Computed values

V_O + H near the interface of a-Al2O3 on a-InGaZnO4, 1.5 Å from interface 1 on the amorphous InGaZnO4 side by r²SCAN (remark: one site in one model; one charge is only metastable; the glass itself may hold the carrier; the passivant doesn't stay bonded at the defect; a nearby site is lower; a lower state of another sort isn't counted; the same calculation in HSE06 missed its lab check) => defect level (+3/+1) above E_V of a-InGaZnO4 1.71 eV
model 2 of the a-SiO2/a-InGaZnO4 interface with a nearby oxygen vacancy, 6.6 Å from interface 1 on the amorphous InGaZnO4 side by HISS (remark: one site in one model; a metastable level in HSE06; the same calculation in HSE06 missed its lab check) => defect level (+1/0) above E_V of a-InGaZnO4 2.46 eV
interstitial O near the a-HfO2/a-InGaZnO4 interface, a-HfO2 side, 3.9 Å from interface 1, nearest neighbors 3 Hf and 1 O (q = +2), 3 Hf (q = -2) by r²SCAN (remark: one site in one model; the glass itself may hold the carrier; includes a wider rearrangement of the stack; the defect moves or rebonds away from this site; not converged with the cell's size; its depth differs with its charge; the same calculation in HSE06 missed its lab check) => defect level (+1/-2) above E_V of a-InGaZnO4 1.04 eV